Calculated properties

Calculations on MgZrAuIn in Pmmm with r2SCAN meta-GGA yield a formation energy of -0.43 eV per atom.
Calculations on Zr2B3 in Cmcm with r2SCAN meta-GGA yield a formation energy of -0.93 eV per atom.
Calculations on C7H4CoO2S in C2/c with r2SCAN+rVV10 yield a formation energy of -0.26 eV per atom.
With r2SCAN+U, we obtain for perovskite CdVO3 in Pnma a formation energy of -2.02 eV per atom.
With r2SCAN meta-GGA, we obtain for U2Ir2Sn in P4/mbm a formation energy of -0.65 eV per atom.
Calculations on LiBaErS3 in Cmcm with r2SCAN meta-GGA yield a formation energy of -2.26 eV per atom.
With r2SCAN meta-GGA, we obtain for LaPtCrO6 in P-31c a formation energy of -2.00 eV per atom.
Calculations on MgHfPd2 in Fm-3m with r2SCAN meta-GGA yield a formation energy of -0.71 eV per atom.